Simulation summary

the gas-phase dissociative electron attachment e⁻ + Ge(tBu)Cl3 → Ge(tBu)Cl2⁻ + Cl; PBE0-D3(BJ)//ωB97X-D3(BJ) (remark: not checked against measurements); thermochemical threshold Eth(0 K): 1.23 eV
Mo_B defect in a freestanding h-BN monolayer; HSE (remark: depends on the cell's size; not checked against measurements); E_f(q = 0) relative to bcc Mo and α-B: 6.60 eV
bare monoclinic ZrO2(-111), ligand transfer O* + NbCl5 → O-NbCl4* + Cl*, which hands Cl to a top Zr atom (originally bonded to 6 O), 1.33 nm² cell; RPBE//r2SCAN+rVV10 (remark: not checked against measurements; the ligand ends on another atom); reaction energy from the separated reactants to the product, at the best site found: -1.18 eV
the reaction Al(N(CH3)2)2Cl* → Al(N(CH3)2)2* + Cl* on Al/Rh-terminated RhAl(110); optB88-vdW//rev-vdW-DF2 (remark: this method puts whole depositions too far uphill); ΔE of reaction with adsorbates at infinite separation: 0.31 eV
gaseous SiH(SiH3)2⁻, singlet, anion of: hydridobis(silyl)silicon; ωB97X-D3(BJ); distance between the central Si atom and a coordinating H atom: 1.530 Å; Si-Si distance (center to ligand): 2.333 Å; H-Si-Si angle (at the central atom): 93 degrees; Si-Si-Si angle (at the central atom): 90 degrees
amorphous InGaZnO4, O atom (neighbours Ga at 1.91 Å (which has 5 O), Zn at 2.01 Å (5 O), In at 2.08 Å (4 O); 2.61 Å from the defect) at an O vacancy (charge 0; the missing O was bonded to 2 In, 1 Ga and 1 Zn; nearest metals In at 1.8 Å, Zn at 1.9 Å, Ga at 2.2 Å, In at 2.7 Å and Zn at 3.2 Å); LAK ΔSCF on r2SCAN geometries (remark: not checked against measurements; a learned potential made the glass); XPS chemical shift ΔEb of the O 1s level relative to its mean in the defect-free film: -0.38 eV
NiCl2(10-14), reaction Ni* + 2 Cl* + CNCH3(g) → Ni vacancy + NiCl2(CNCH3)(g) at a top Ni atom (originally bonded to 5 Cl), 1.44 nm² cell; RPBE//r2SCAN+rVV10 (remark: not checked against measurements; another spin state is close in energy); overall reaction energy per removed atom: 0.32 eV
S in bcc Mo (at the Σ3 (110) twist GB), on Mo sites, solute coverage 1.19 atoms/nm²; PBEsol + Landauer transport (remark: the same calculation in r2SCAN missed its lab check on pure metals' clean boundaries; may not be converged); additional specific resistance due to the solute: 0.168 fΩ m²; RA product: 0.909 fΩ m²; ⟨R⟩, average electron reflection probability: 52.1 %; Landauer conductance per unit area: 0.5733 ×10¹⁵ S/m²
monoclinic β-Ga2O3 (C2/m) with 8.33% of the Ga atoms replaced by Ta (3.2×10²¹ cm⁻³), periodic array of neutral dopants, site beside 6 O, at the undoped r2SCAN lattice; r²SCAN (remark: the same calculation in HSE06 missed its lab check; dopant states pin the Fermi level, so the carrier count is an estimate); [m_opt(SOC) − m_opt(no SOC)]/m_opt(no SOC) for the rigid-band pristine host with the same number of electrons: 0.0 %
2H-MoTe2 (P63/mmc), Ta on Mo's site, in the growth that favours it most, with chemical potentials relative to the elements of -0.56 eV for Ta and -0.2 eV for Mo; r2SCAN+rVV10 with HSE06 band edges (remark: not checked against measurements); formation energy at the VBM for charge state -1: 0.50 eV; formation energy for EF in the middle of the band gap: -0.09 eV
amorphous In-Ga-Zn oxide (In:Ga:Zn = 2:1:1), In atom (bonded to 5 O; 3.10 Å from the defect) at an O vacancy holding two H (charge 0; as two H on metals; the missing O was bonded to 3 In and 1 Zn; nearest metals In at 2.0 Å, In at 2.2 Å, In at 2.3 Å, Zn at 3.1 Å and Ga at 3.6 Å); LAK on r2SCAN geometries (remark: such values missed their lab check, which had only other elements; a learned potential made the glass; the sign means little, as η is near 1); C_Q(¹¹⁵In): -165 MHz
rupture of the Si–N linkage upon OH⁻ attack on Si(NH2)2(OH)–NHSiH3 (a molecular model of silicon nitride) in aqueous media, 3 extra explicit H2O, [etchant] = 1 M, associative pathway; DLPNO-CCSD(T)/CBS//B3LYP-D4 plus ωB97M-V/SMD solvation (remark: this method missed its lab check; in ωB97M-V/SMD it lies below a neighboring minimum, so is no barrier from that side); Gibbs free energy of TS3 (Si-N bond cleavage) relative to the separated reactants at 25 °C: 56.6 kJ/mol